monoclinic C18H13NO [C2/c, no. 15]; r2SCAN+rVV10; number of electrons in occupied 2p states per N atom: 3.1; DOS-weighted average of E − E_VBM over occupied N 2p states: -6.02 eV
triclinic C28H34N4 [P-1, no. 2]; r2SCAN+rVV10; number of electrons in occupied 2p states per C atom: 2.8; DOS-weighted average of E − E_VBM over occupied C 2p states: -5.27 eV; number of electrons in occupied 1s states per H atom: 0.7; DOS-weighted average of E − E_VBM over occupied H 1s states: -5.58 eV; number of electrons in occupied 2p states per N atom: 3.5; DOS-weighted average of E − E_VBM over occupied N 2p states: -3.84 eV
triclinic C34H22N2S6 [P-1, no. 2]; r2SCAN+rVV10; number of electrons in occupied 3p states per S atom: 4.0; DOS-weighted average of E − E_VBM over occupied S 3p states: -2.91 eV
In3Sn4Bi [Pmn21]; r2SCAN; number of electrons in occupied 5p states per Sn atom: 2.4; barycentre of the filled part of the Sn 5p band referenced to the Fermi energy: -2.89 eV; number of electrons in occupied 6s states per Bi atom: 1.8; barycentre of the filled part of the Bi 6s band referenced to the Fermi energy: -10.79 eV; number of electrons in occupied 6p states per Bi atom: 3.1; barycentre of the filled part of the Bi 6p band referenced to the Fermi energy: -2.81 eV
orthorhombic Ga8Ir3Dy3 [Immm, no. 71]; r2SCAN; number of electrons in occupied 4p states per Ga atom: 2.2; barycentre of the filled part of the Ga 4p band referenced to the Fermi energy: -3.53 eV
tetragonal Ga2CoFe [P4/mmm, no. 123]; r2SCAN; number of electrons in occupied 3d states per Fe atom: 6.9; barycentre of the filled part of the Fe 3d band referenced to the Fermi energy: -2.51 eV; number of electrons in occupied 3d states per Co atom: 8.0; barycentre of the filled part of the Co 3d band referenced to the Fermi energy: -1.62 eV; number of electrons in occupied 4s states per Ga atom: 1.1; barycentre of the filled part of the Ga 4s band referenced to the Fermi energy: -7.77 eV
hexagonal V2TiB6 [P6/mmm, no. 191]; r2SCAN; number of electrons in occupied 3d states per Ti atom: 2.9; barycentre of the filled part of the Ti 3d band referenced to the Fermi energy: -3.79 eV; number of electrons in occupied 3d states per V atom: 3.9; barycentre of the filled part of the V 3d band referenced to the Fermi energy: -3.26 eV; number of electrons in occupied 2p states per B atom: 2.6; barycentre of the filled part of the B 2p band referenced to the Fermi energy: -6.00 eV
rhombohedral V2Ca2BaO8 [R-3m, no. 166]; r2SCAN; number of electrons in occupied 5p states per Ba atom: 5.9; DOS-weighted average of E − E_VBM over occupied Ba 5p states: -9.52 eV; number of electrons in occupied 3d states per V atom: 3.0; DOS-weighted average of E − E_VBM over occupied V 3d states: -2.85 eV; number of electrons in occupied 2p states per O atom: 5.0; DOS-weighted average of E − E_VBM over occupied O 2p states: -1.79 eV
Mg2(AsO4)F [Cc]; r2SCAN; number of electrons in occupied 2p states per F atom: 5.8; DOS-weighted average of E − E_VBM over occupied F 2p states: -3.09 eV
orthorhombic Ga3Ir2La [Cmcm, no. 63]; r2SCAN; number of electrons in occupied 5d states per La atom: 2.1; barycentre of the filled part of the La 5d band referenced to the Fermi energy: -2.64 eV; number of electrons in occupied 4f states per La atom: 0.2; barycentre of the filled part of the La 4f band referenced to the Fermi energy: -1.81 eV; number of electrons in occupied 5d states per Ir atom: 8.0; barycentre of the filled part of the Ir 5d band referenced to the Fermi energy: -2.97 eV
orthorhombic Tb2TeS2 [Immm, no. 71]; r2SCAN+rVV10; number of electrons in occupied 5d states per Tb atom: 1.8; number of electrons in occupied 5s states per Te atom: 1.7; DOS-weighted average of E − E_VBM over occupied Te 5s states: -9.77 eV; number of electrons in occupied 5p states per Te atom: 4.7; DOS-weighted average of E − E_VBM over occupied Te 5p states: -1.17 eV; number of electrons in occupied 3p states per S atom: 4.7
cubic AlRuCoGe [F-43m, no. 216]; r2SCAN; number of electrons in occupied 4s states per Ge atom: 1.2; barycentre of the filled part of the Ge 4s band referenced to the Fermi energy: -10.59 eV; number of electrons in occupied 4p states per Ge atom: 2.7; barycentre of the filled part of the Ge 4p band referenced to the Fermi energy: -5.33 eV
monoclinic In2NiBa8 [C2/m, no. 12]; r2SCAN; number of electrons in occupied 5p states per In atom: 3.3; barycentre of the filled part of the In 5p band referenced to the Fermi energy: -0.79 eV
monoclinic KIrP2O8 [C2/m, no. 12]; r2SCAN; number of electrons in occupied 3p states per K atom: 6.0; DOS-weighted average of E − E_VBM over occupied K 3p states: -11.04 eV; number of electrons in occupied 5d states per Ir atom: 6.4; DOS-weighted average of E − E_VBM over occupied Ir 5d states: -4.03 eV; number of electrons in occupied 3p states per P atom: 1.1; DOS-weighted average of E − E_VBM over occupied P 3p states: -5.61 eV
tetragonal Al2Ga2Ba [I4/mmm, no. 139]; r2SCAN; number of electrons in occupied 3p states per Al atom: 2.3; barycentre of the filled part of the Al 3p band referenced to the Fermi energy: -2.98 eV
triclinic C28H20N2O4 [P-1, no. 2]; r2SCAN+rVV10; number of electrons in occupied 2p states per N atom: 3.3; DOS-weighted average of E − E_VBM over occupied N 2p states: -3.64 eV